formula & space group & case & functional & result \\
\hline
Ag2ZnSiTe4 & I-4 & - & DD-RSH-CAM with spin-orbit coupling & calculated excess of the least direct gap over the band gap by DD-RSH-CAM 0.00 eV \\
Ag3Ga3SiSe8 & P-4 & temperature: 300 & HSE & lattice thermal conductivity in its best direction at 300 K by the Boltzmann equation in HSE06 1.19 W/(m K); mean lattice thermal conductivity with one isotope of each element at 300 K by the Boltzmann equation in HSE06 1.14 W/(m K); share of the heat-carrying phonons' scattering that is by four-phonon collisions at 300 K by the Boltzmann equation in HSE06 19.9 %; free path beyond which half of the heat is carried at 300 K by the Boltzmann equation in HSE06 68.9 nm; lattice thermal conductivity along a at 300 K by the Boltzmann equation in HSE06 1.19 W/(m K); lattice thermal conductivity along b at 300 K by the Boltzmann equation in HSE06 1.19 W/(m K) \\
Ca2Er3Te6 & C2/m & (10-1) surface & r²SCAN+rVV10 & surface energy 0.5 J/m2 \\
Ho3Al4 & Immm & - & r²SCAN & density 6.39 g/cm³; energy above competing phases 36 meV/atom; states at Fermi level 0.47 per eV per atom \\
G-phase Hf6Co16Ge7 (311) & - & - & r²SCAN & surface energy 2.3 J/m2 \\
Nb3SiC & Cmcm & - & phonons alone in r²SCAN, at 300 K & mean free path of electrons at 300 K in r2SCAN, with any correction for spin-orbit coupling 4.6 nm; phonon-limited resistivity at 300 K in r2SCAN, with any correction for spin-orbit coupling 39.54 μΩ cm \\
Fe8Si (101) & I4/mmm & - & r²SCAN & work function 4.0 eV \\
Sc2O & I41/amd & - & r²SCAN & net magnetic moment 0.0 μB/atom \\